{"formula": "(110) Cu2Ga2Te3S surface", "sg": "No. 5", "case": "top layer Te, then Ga, from the bulk band edges", "xc": "r2SCAN+rVV10", "conduction band minimum below the vacuum level [eV]": 4.06}
{"formula": "(10-14) rhombohedral antimony triiodide surface", "case": "top layer I (out of SbI2), then half a plane of I, SbI (out of SbI2) and SbI2, from the bulk band edges", "xc": "r2SCAN+rVV10", "conduction band minimum below the vacuum level [eV]": 3.96}
{"formula": "(210) cubic double perovskite lead magnesium tungstate surface", "case": "top layer half a plane of Pb2O2, then MgWO4, from the bulk band edges", "xc": "HSE06", "conduction band minimum below the vacuum level [eV]": 3.01}
{"formula": "(100) CaAg2GeS4 surface", "sg": "No. 121", "case": "top layer 2 S, then CaAg2Ge, from the bulk band edges", "xc": "HSE06", "conduction band minimum below the vacuum level [eV]": 4.38}
{"formula": "(01-1) C12H12Br2N2Zn surface", "sg": "No. 2", "case": "top layer H (out of CH3), then CH (out of ZnCH2), half a plane of C, N, 2 H (out of 3 H) and CH, from the bulk band edges", "xc": "r2SCAN+rVV10", "conduction band minimum below the vacuum level [eV]": 2.53}
{"formula": "CaCO3 (calcium carbonate)", "sg": "No. 150", "case": "(0001) face, top layer half a plane of Ca, then CO3, from the bulk band edges", "xc": "HSE06", "conduction band minimum below the vacuum level [eV]": -0.31}
{"formula": "(10-1) CaYCuTe3 surface", "sg": "No. 11", "case": "top layer Ca, then Te, from the bulk band edges", "xc": "r2SCAN+rVV10", "conduction band minimum below the vacuum level [eV]": 3.28}
{"formula": "(110) Ga2GeS surface", "sg": "No. 122", "case": "top layer Ga2GeS, then Ga2GeS, from the bulk band edges", "xc": "HSE06", "conduction band minimum below the vacuum level [eV]": 3.80}
{"formula": "(001) Ba2SrTeO6 surface", "sg": "No. 12", "case": "top layer half a plane of Sr, then O, from the bulk band edges", "xc": "HSE06", "conduction band minimum below the vacuum level [eV]": -1.32}
{"formula": "(0001) Ba2H3Br surface", "sg": "No. 164", "case": "top layer half a plane of Br, then Ba, from the bulk band edges", "xc": "r²SCAN", "conduction band minimum below the vacuum level [eV]": 2.32}
{"formula": "MgHgCd2Se4", "sg": "I-42m", "case": "(110) surface, ending in Cd2Se2 over MgHgSe2, from the bulk band edges", "xc": "HSE06", "conduction band minimum below the vacuum level [eV]": 4.72}
{"formula": "(331) antifluorite potassium telluride surface", "case": "top layer K, then Te, from the bulk band edges", "xc": "r2SCAN+rVV10", "conduction band minimum below the vacuum level [eV]": 1.69}
{"formula": "CoSnF6", "sg": "R-3", "case": "(10-14) surface, ending in half a plane of F over half a plane of F and CoSnF2, from the bulk band edges", "xc": "r2SCAN+U", "conduction band minimum below the vacuum level [eV]": 5.64}
{"formula": "(100) Fe4O(PO4)2 surface", "sg": "No. 14", "case": "top layer Fe, then O, O, FeO2, FeO2P, P, O and FeO, from the bulk band edges", "xc": "r2SCAN+U", "conduction band minimum below the vacuum level [eV]": 2.31}
{"formula": "Ir4Ge5", "sg": "P-4c2", "case": "(100) surface, ending in half a plane of Ge over Ge and Ge, from the bulk band edges", "xc": "r²SCAN", "conduction band minimum below the vacuum level [eV]": 4.42}
{"formula": "(101) Sr5As2OS surface", "sg": "No. 123", "case": "top layer half a plane of Sr2O, then Sr, from the bulk band edges", "xc": "r2SCAN+rVV10", "conduction band minimum below the vacuum level [eV]": 1.08}
{"formula": "rhodonite (manganese metasilicate)", "case": "(1-11) face, top layer O (out of MnO2), then Mn (out of MnSiO2), O (out of MnO), Mn (out of MnO), SiO2 (out of MnSiO2), O, MnO (out of MnO2) and MnSiO, from the bulk band edges", "xc": "HSE06", "conduction band minimum below the vacuum level [eV]": 2.15}
{"formula": "Ni(O2)2F2", "sg": "Pca21", "case": "(110) surface, ending in O over O and O, from the bulk band edges", "xc": "HSE06", "conduction band minimum below the vacuum level [eV]": 5.13}
{"formula": "(10-1) K4Ti3S14 surface", "sg": "No. 15", "case": "top layer S, then K, from the bulk band edges", "xc": "r²SCAN", "conduction band minimum below the vacuum level [eV]": 3.34}
{"formula": "Cr2SiO4 (chromium(II) orthosilicate)", "sg": "No. 70", "case": "(001) face, top layer 2 O, then Cr2Si, from the bulk band edges", "xc": "r2SCAN+U", "conduction band minimum below the vacuum level [eV]": 2.97}
{"formula": "(100) Cu6TaNbS8 surface", "sg": "No. 115", "case": "top layer half a plane of Cu2S2, then CuTaS2, Cu2S2 and CuNbS2, from the bulk band edges", "xc": "r²SCAN", "conduction band minimum below the vacuum level [eV]": 3.09}
{"formula": "Rb2ZnI4", "sg": "P21/m", "case": "(011) surface, ending in Rb over I, from the bulk band edges", "xc": "HSE06", "conduction band minimum below the vacuum level [eV]": 1.86}
{"formula": "anti-Ruddlesden-Popper Sr4P2O", "sg": "I4/mmm", "case": "(101) surface, ending in SrO over Sr, from the bulk band edges", "xc": "HSE06", "conduction band minimum below the vacuum level [eV]": 0.68}
{"formula": "(010) Rb2AgVS4 surface", "sg": "No. 70", "case": "top layer 2 S, then Rb2AgV, from the bulk band edges", "xc": "r2SCAN+rVV10", "conduction band minimum below the vacuum level [eV]": 3.76}